DFT results

* Ti-site co-substituted CaTiO<sub>3</sub> perovskite (1 Al + 1 Ta, 8-f.u. cell), energetically most favorable arrangement found, stress-free cell (P-1): r2SCAN+rVV10 (remark: not checked against measurements) average length of the bonds to tantalum 1.974 Å, shortest Ta–X bond (X = any bonded atom) 1.973 Å, effective coordination number (ECN) of tantalum 6, maximum atomic displacement of Ta relative to its ideal position 0.00 Å, maximum atomic displacement of O relative to its ideal position 0.53 Å
* (Be, Ta) co-doped anatase TiO<sub>2</sub> (1 Be_Ti + 2 Ta_Ti in 16 f.u.), space group P1, fully optimized lattice, most stable atomic arrangement found: r2SCAN+rVV10 (remark: not checked against measurements) average length of the bonds to tantalum 1.960 Å, effective coordination number (ECN) of tantalum 5.7, average length of the bonds to titanium 1.946 Å, effective coordination number (ECN) of titanium 5.9, average length of the bonds to beryllium 1.560 Å, effective coordination number (ECN) of beryllium 3